Crystal; Space group; Case; Functional; Computed band-gap energy [eV]
Ca2Co2N3; C2/m; at 5 GPa; DFT-PBEsol; 0.00